Simulation summary

Within r2SCAN meta-GGA, SiZrTi$_{2}$O$_{8}$ (P422) is found to have a calculated direct gap E$_{g}$,dir of 1.514 eV.

Within optB88-vdW, InAl$_{3}$N$_{3}$Sb (Cm) (remark: doubtful: it includes the strain energy of another functional's geometry) is found to have a ΔE$_{f}$ of -0.89 eV/atom.

BaPbAl$_{4}$S$_{8}$ (P422) (-3% biaxial strain in the (100) plane) was studied in r2SCAN meta-GGA, where its ΔE vs. the undeformed cell equals 13.82 meV atom⁻¹ and its half-trace of the in-plane stress tensor (compression negative) equals -3.077 GPa.

Within rev-vdW-DF2, ordered Hf$_{0.5}$Ti$_{0.5}$S$_{2}$ (C2/m) is found to have a mean atomic volume of 20.4 Å³ per atom.

Mn$_{2}$Ni$_{2}$Au (P4/mbm) was studied in HISS, where its electronic density of states near the Fermi level (within about 0.2 eV) equals 0.363 states/eV per atom, its spin polarisation near the Fermi level equals -38.62 % and its maximum site-projected spin moment equals 4.081 μB.

Within HSE06 hybrid DFT, V$_{3}$In (P4/mmm) is found to have a calculated energy band gap of 0.00 eV. As measured, V3In (phase not stated) has a band gap of 0 eV (a metal, no gap).

Within r2SCAN meta-GGA, Mg14Si5O24 (Pbam) (+2% biaxial strain in the (001) plane) is found to have a calculated direct gap E$_{g}$,dir of 5.458 eV.

LaNa$_{3}$S$_{3}$ (R$\bar{3}$) was studied in PET-OMAD-S (machine-learned potential), where its C$_{44}$ equals 18.40 GPa, its Poisson's ratio (Voigt–Reuss–Hill average) equals 0.305, its aggregate compressional wave velocity V$_{P}$ equals 4.449 km/s, its v$_{t}$ (polycrystal) equals 2.359 km/s and its Debye temperature derived from elastic moduli equals 266.8 K.